crystal; symmetry; case; method; remark; change in the work of rigid separation from the pure host value, per gallium atom [eV]; maximum traction under rigid separation [GPa]; relative change in maximum cleavage stress compared with the pristine crystal [%]
molybdenum; Im-3m; decohesion at a (100) layer of gallium atoms substituting for molybdenum, Γ_Ga = 2.52 nm⁻² (1 per 4 primitive 2D cells), cell charge q = 0, cleaved between atomic planes spaced by 1.58 Å; r2SCAN; "not checked against measurements; r2SCAN probably overstates the clean faces' magnetism"; -2.07; 39.5; -7.9